DFT results

| Compound | Space group | Case | Functional | Remark | Result |
|---|---|---|---|---|---|
| orthorhombic Co3PdSi8 | Cmmm | on the lattice of Co3NiSi8 | PBEsol | - | average nearest-neighbour interatomic distance 2.264 angstrom; average distance from the Pd site to its 8 nearest neighbors 2.405 angstrom |
| Ruddlesden-Popper Sr3Fe2O6 | I4/mmm | +2.4% biaxial strain in the (110) plane | PBE | - | cell volume per atom 14.5 Å^3/atom |
| Ba2ZrTiO6 | Fm-3m | at 5 GPa | PBE | - | average high-frequency dielectric constant 5.611; n_∞ (orientational average) 2.369; birefringence (n_e − n_o) 0.000 |
| trigonal ordered W0.5Mo0.5S1.75Se0.25 | P3m1 | - | r2SCAN+D3(BJ) | - | calculated direct band gap 1.219 eV |
| monoclinic ordered Mg0.25Zn0.75Se | Cm | - | PBEsol | - | enthalpy of formation -0.79 eV per atom |
| rhombohedral Li2TaSbO6 | R3 | -1% biaxial strain in the (0001) plane | LDA | - | calculated band gap E_g 3.25 eV |
| monoclinic ordered MgSnS1.5Se0.5 | Pm | - | LDA | doubtful: it includes the strain energy of another functional's geometry | enthalpy of formation -0.94 eV per atom |
| 6H-SiC | - | started as P63mc (form 2) | r2SCAN+D3(BJ) | - | ΔE relative to P63mc (form 1) -0.21 meV/atom |